Computed values

formula	symmetry	case	method	remark	result	experimental value
In8PAs5Sb2	R3m	-	GGA-PBEsol	-	bulk modulus 52 GPa	-
Ga3AlBAs5	R3m	-	r2SCAN+SOC	doubtful: it includes the strain energy of another functional's geometry	formation energy -0.29 eV/atom	-
BeTe	F-43m	-	r²SCAN	-	lattice constant a 5.657 Å; density 5.012 g/cm³; mean distance to the nearest neighbour 2.450 Å; mean distance from Be to its 4 nearest neighbours 2.450 Å	a = 5.62 Å (zincblende (sphalerite type)), density = 5.09 g/cm³ (zincblende, calculated density)
half-Heusler YPtSb	-	-	GGA-PBEsol	-	formation energy -1.24 eV/atom	-
Fe5NiGa2	I4/mmm	-	vdW-DF-cx	-	density of states within about 0.2 eV of the Fermi level 0.692 states/eV per atom; spin polarisation near the Fermi level -53.07 %; largest spin moment on one atom 2.428 μB	-
Sc2PdCu2	I4/mmm	-	BEEF-vdW	-	calculated band gap 0.00 eV	-
WVS2Se2	P-6m2	-	HSE06+D3(BJ)	-	volume 17.7 Å³/atom	-
Sc3ZnAl2	P4/mmm	-	PET-MAD-S 1.6 (machine-learned potential)	-	lowest optical phonon at the zone centre (negative if imaginary) 121.1 cm⁻¹	-
Mg2SeTe	R-3m	under 1 GPa	HSE	-	calculated band gap 1.15 eV	-
half-Heusler ZnNiSb	-	-	vdW-DF3-opt2	-	density of states within about 0.2 eV of the Fermi level 0.387 states/eV per atom; mean Fermi velocity 8.239 10⁵ m/s	-
MgHfN2	R-3m	lattice fixed to that of MgTiN2	MGGAC	-	calculated smallest direct gap 2.571 eV	-
NaBSiS4	I-4	-	HSE	-	calculated band gap 4.60 eV	-
CuAu2Zn	P4mm	-	HSE	-	density of states within about 0.2 eV of the Fermi level 0.225 states/eV per atom; mean Fermi velocity 12.54 10⁵ m/s	-
CaAgTeI	R-3m	-	HSE06+D3	without LO-TO splitting	highest zone-center phonon 216 cm-1	-
FeCo2Ni5	P2/m	-	PBEsol+DMFT	-	calculated band gap 0.00 eV	-
GaIn4P2As3	Imm2	(001)-plane biaxial strain: +3%	r²SCAN	-	volume 26.9 Å³/atom	-
NbSnS4	C2/m	-	HISS	-	calculated band gap 0.00 eV	-
Pb2CuAuO4	P4/mmm	lattice fixed to that of Ba2CuAuO4	HSE	-	calculated band gap 0.00 eV	-
MgLa2TiO6	C2/m	uniaxially strained by +2.4% along [001]	r2SCAN+D3(BJ)	-	lowest optical phonon at the zone centre (negative if imaginary) 77.26 cm⁻¹; mean electronic relative permittivity 4.870; long-wavelength refractive index (mean over directions) 2.207	-
SnSiO4	Cmmm	(001)-plane biaxial strain: -1.5%	DD-r2SCANH	-	calculated smallest direct gap 5.680 eV	-
BaMg2Bi2O8	R-3	-	r²SCAN	-	density 6.380 g/cm³; mean distance to the nearest neighbour 2.089 Å; lattice constant a 5.318 Å; lattice constant c 23.34 Å; mean distance from the Bi site to its 4 nearest neighbours 2.002 Å	-
ZrTiC2	Pmmn	-	HSE	without LO-TO splitting	highest zone-center phonon 691 cm-1	-
Y2C3N6	C2/m	(001)-plane biaxial strain: +2.4%	LC-ωPBE	-	calculated band gap 8.80 eV	-
RbKS	F-43m	-	GGA-PBEsol	doubtful	hole mass (harmonic mean over directions) 2.699 m_e	-